Simulation summary

| Formula | Space group | Theory | Largest local moment [μB] | Magnetization [T] | Absolute value of the spin polarization at E_F [%] | Lowest energy among non-FM spin configurations, referenced to FM [meV per magnetic atom] |
|---|---|---|---|---|---|---|
| Tc2FeGe | Fm-3m | PBE | 2.39 | 0.00 | 0.0 | -20 |
| Ba6InN2 | P-6m2 | r2SCAN | 0.23 | 0.00 | 0.0 | -9 |